[PBE+D3] Zn2STe(11-20) surface (#160), film thickness 6.2 Å: valence band maximum below the vacuum level = 5.4 eV
[PBE+D3(BJ)] PtS2 (#164), two-dimensional (2D) nanosheet, 1-layer slab: conduction-band effective mass = 0.39 m_0
[AM05] zinc-blende InN(1 1 0) surface, film thickness 12.5 Å: valence band maximum below the vacuum level = 5.1 eV
[PET-OMAD-S (machine-learned potential)] WTeMo2O12 (Cm) (remark: doubtful: the cell and its end members may not have kept one structure): alloy formation enthalpy from the Cmm2 parent compounds WMoO6 and TeMoO6 = -3.608 meV/atom
[PET-OMat-S (machine-learned potential)] GaIn3Sb3N (#6): formation enthalpy = 0.1 eV per atom
[r2SCAN+rVV10] romarchite (SnO) (remark: doubtful: it includes the strain energy of another functional's geometry): formation enthalpy = -1.5 eV per atom; vs measured: formation enthalpy = -285.8 kJ/mol, or -1.481 eV/atom (298 K)
[LDA] TaS2 (#166), two-dimensional (2D) nanosheet, 1-layer slab: cleaving energy = 0.4 J m⁻²
[optB88-vdW] AlMnCrSb (#4): magnetic moment per atom = 0.8 Bohr magnetons per atom
[r²SCAN] tetragonal HfO2(1 0 0) surface, film thickness 8.9 Å: valence band maximum below the vacuum level = 5.3 eV
[PBE] Hg3MgTe4 (#121): volume per atom = 37 A^3/atom
[rev-vdW-DF2] Al7SnSe6S2 (Cm), far pair: theoretical largest spacing between adjacent energy levels near the Fermi level = 0.840 eV, theoretical E_LUMO − E_HOMO = 0.000 eV
[PBEsol] NiSi2(1 1 1) surface (#225), film thickness 12.4 Å: surface energy σ = 1.2 J m⁻²